Y4FeAs4O (space group Pmmn) by r2SCAN+rVV10 -> volume 21.5 Å³/atom
Mg4N4Ta (space group No. 12) by DFT (r2SCAN) -> density 5.14 g/cm³, energy above competing phases 106 meV/atom, cohesive energy 4.80 eV/atom, states at Fermi level 0.17 per eV per atom
KTaO3 (space group Pm-3m), (100) surface by DFT (r2SCAN) -> ionization potential 4.65 eV
O6TiZr2 (space group No. 162) by DFT (r2SCAN) -> volume 11.7 Å³/atom